DFT results

According to a collision-limit estimate on PBE0-D3(BJ) with Lindemann falloff, the gas-phase reaction SiH3CH3 → SiH2CH3 + H (remark: not checked against measurements) has a lg(k_upper / s⁻¹) at 300 °C, 100 Pa of N2 of -16.3. At the a collision-limit estimate on CCSD(T)//PBE0-D3(BJ) with Lindemann falloff level, the gas-phase reaction PtCl2(CO)2 → PtCl2(CO) + CO (remark: not checked against measurements) shows a lg(k_upper / s⁻¹) at 300 °C, 100 Pa of N2 of 0.5. At the a collision-limit estimate on PBE0-D3(BJ) with Lindemann falloff level, the gas-phase reaction Pt(CH3)2(CO)2 → Pt(CH3)(CO)2 + CH3 (remark: not checked against measurements) shows a lg(k_upper / s⁻¹) at 300 °C, 100 Pa of N2 of -5.3. According to a collision-limit estimate on PBE0-D3(BJ) with Lindemann falloff, the gas-phase reaction Al(MeCp)Cl2 → Al(MeCp)Cl + Cl (remark: not checked against measurements) has a lg(k_upper / s⁻¹) at 300 °C, 100 Pa of N2 of -25.2. At the a collision-limit estimate on PBE0-D3(BJ) with Lindemann falloff level, the gas-phase reaction Ta(N(CH3)2)5 → Ta(N(CH3)2)4 + N(CH3)2 (remark: not checked against measurements) shows a lg(k_upper / s⁻¹) at 300 °C, 100 Pa of N2 of -3.0. At the a collision-limit estimate on r2SCAN-D4//PBE0-D3(BJ) with Lindemann falloff level, the gas-phase reaction cyclo[C(CH2CH3)(SiH3)CHCHCHCH] → EtCp + SiH3 (remark: not checked against measurements) shows a lg(k_upper / s⁻¹) at 300 °C, 100 Pa of N2 of -3.6. At the a collision-limit estimate on CCSD(T)//PBE0-D3(BJ) with Lindemann falloff level, the gas-phase reaction CH3NHCCH → CH3NCCH + H (remark: not checked against measurements) shows a lg(k_upper / s⁻¹) at 300 °C, 100 Pa of N2 of -15.3. According to a collision-limit estimate on ωB97M(2)//PBE0-D3(BJ) with Lindemann falloff, the gas-phase reaction Pt(CH3)2(CO)2 → Pt(CH3)2(CO) + CO (remark: not checked against measurements) has a lg(k_upper / s⁻¹) at 300 °C, 100 Pa of N2 of 3.7. According to a collision-limit estimate on ωB97M-V//PBE0-D3(BJ) with Lindemann falloff, the gas-phase reaction NbI4 → NbI3 + I (remark: not checked against measurements; unsure, as CCSD(T) disagrees) has a lg(k_upper / s⁻¹) at 300 °C, 100 Pa of N2 of -6.9. According to a collision-limit estimate on ωB97M(2)//PBE0-D3(BJ) with Lindemann falloff, the gas-phase reaction CoCl2 → CoCl + Cl (remark: not checked against measurements) has a lg(k_upper / s⁻¹) at 300 °C, 100 Pa of N2 of -25.4. According to a collision-limit estimate on r2SCAN-D4//PBE0-D3(BJ) with Lindemann falloff, the gas-phase reaction ZrI4 → ZrI3 + I (remark: not checked against measurements) has a lg(k_upper / s⁻¹) at 300 °C, 100 Pa of N2 of -13.5. According to a collision-limit estimate on PBE0-D3(BJ) with Lindemann falloff, the gas-phase reaction Al(EtCp)I2 → Al(EtCp)I + I (remark: not checked against measurements) has a lg(k_upper / s⁻¹) at 300 °C, 100 Pa of N2 of -11.1.